Computed values

crystal	space group	case	method	remark	distance from the Ar atom to its nearest neighbour, Mg (charge +1) [Å]
rutile magnesium fluoride	#136	Ar at an interstitial site	DFT-r2SCAN	the guest may have taken a host atom's site; this charge state isn't settled	2.33